First-principles data

When ordered Al0.6In0.4P0.6Sb0.4 [#8] is calculated with GGA-PBEsol, the energy of mixing from In5P3Sb2 and Al5P3Sb2 in the Cm structure is 18.01 meV/atom.